Simulation summary

Q: What does HSE06 hybrid DFT give for polar orthorhombic (space group No. 29) Hf₀.₅Zr₀.₅O₂ co-substituted with Gd (12.5% of cation sites) and Si (6.25% of cation sites) plus compensating O-site vacancies (3.12% of O sites) (fully relaxed, single Hf₁₃Zr₁₃Gd₄Si₂O₆₂ SQS) (remark: not checked against measurements; the polar phase is strongly distorted; a more distorted form of the stress-free polar phase is lower)?
A: The isotropic aggregate bulk modulus, (K_V + K_R)/2 is 164 GPa and the VRH shear modulus is 83 GPa.